Crystal; Symmetry; Functional; Remark; Mixing enthalpy (reference states: Pb and Al, both in space group Fm-3m) [meV per atom]
Al3Pb; Pm-3m, #221; LAK; doubtful: the cell and its end members may not have kept one structure; 501.9
AlPb3; Pm-3m, #221; LAK; doubtful: the cell and its end members may not have kept one structure; 300.9